triclinic TaCuGe24Si32P6 (P1); r²SCAN; mean atomic volume 20.9 A^3/atom
monoclinic Ti4TaIr (C2/m), (110)-oriented surface; r²SCAN; surface energy per unit area 2.20 J m-2
monoclinic Hg8Zn7VO16 (C2/m), (100)-oriented surface; r²SCAN; surface energy per unit area 0.33 J m-2
tetragonal CaScPd2 (P4/mmm), (102)-oriented surface; r²SCAN; surface energy per unit area 1.09 J m-2
monoclinic Th2Zr3Si4 (P21/c); r²SCAN; shear modulus μ 76 GPa; elastic modulus 188 GPa
tetragonal Mn5B3 (I4/mcm), (103)-oriented surface; r²SCAN; surface energy per unit area 2.50 J m-2
Sc5Sn (Cmcm), (130) surface; r²SCAN; surface energy per unit area 1.23 J m-2
triclinic Ca11Cd(O2)6F12 (P1); r²SCAN; calculated band gap 3.62 eV